Computed values

Formula & Symmetry & Case & Method & Result \\
\hline
ordered Hf0.5Ti0.5N(110) & P4/mmm & 8.8 Å thick film & DFT (PBEsol) & density of states within about 0.2 eV of the Fermi level 0.505 states/eV per atom \\
sphalerite-type CdSe(110) & - & 4.4 Å thick film & DFT (PBE) & surface energy 0.22 J/m² \\